* orthorhombic NaP$_5$ in Pnma: HSE06 theoretical E$_g$ (direct) 2.01 eV